DFT results

We ran r2SCAN+rVV10 on Y9Bi2Te8 (R-3m) and found that its formation energy is -1.48 eV atom⁻¹. When the (001) surface of CuAu-ordered CuGaS2 (P-4m2) is calculated with DFT (r2SCAN), the ionization potential is 4.83 eV. We ran r2SCAN+rVV10 on the (11-20) surface of ThTeS (R3m) and found that its ionization potential is 4.95 eV. When Be4TeSe3 (I-42m) is calculated with DFT (r2SCAN), the ε∞ (r2SCAN) is 5.97. We ran DFT (r2SCAN) on Ag3Sn2Si3P6 (I-43m) and found that its bulk elastic modulus is 76 GPa. We ran r2SCAN+rVV10 on thortveitite-type Sc2Ge2O7 (C2/m) and found that its formation energy is -2.81 eV atom⁻¹. When Sr16Cu8O23 (P-1) is calculated with r2SCAN+U, the G is 57 GPa and the Young's modulus (Y) is 145 GPa. We ran DFT (r2SCAN) on WTc3 (P6_3/mmc) and found that its formation energy is 0.14 eV atom⁻¹. When Ba5Bi6O18 (R3) is calculated with DFT (r2SCAN), the formation energy is -1.82 eV atom⁻¹. We ran r2SCANh on K2CdSnTeSeS2 (P1) and found that its computed Eg^dir is 2.70 eV, its computed Eg (with SOC) is 2.55 eV, its D_calc is 4.13 g/cm^3 and its energy relative to the most stable decomposition products is 19 meV per atom. We ran DFT (r2SCAN) on Pm3Pd20P6 (Fm-3m) (remark: 4f moments left out) and found that its magnetic moment per atom is 0.00 μB per atom. When Y2Zr3Rh2 (C2/c) is calculated with DFT (r2SCAN), the atomic volume is 23.2 A^3/atom.